| Formula | Space group | System | Theory | Result |
|---|---|---|---|---|
| SiTe2O8 | P-1 | temperature: 300 | Boltzmann equation in the hybrid HSE06 | lowest principal lattice thermal conductivity κ_lat at T = 300 K with the HSE06 hybrid functional 13.5 W m-1 K-1; lattice thermal conductivity anisotropy ratio κ_max/κ_min at 300 K (BTE, HSE06) 1.99; average phonon linewidth-to-frequency ratio at 300 K from the Boltzmann transport equation with HSE06 0.78 %; proportion of lattice thermal conductivity due to interband phonon tunnelling at 300 K (Boltzmann transport, HSE06) 1.30 % |
| Li5SiSb4 | P4/m | - | r²SCAN | lowest of the three principal plasma energies 4.47 eV; intermediate principal plasma energy normalized to the largest 1 |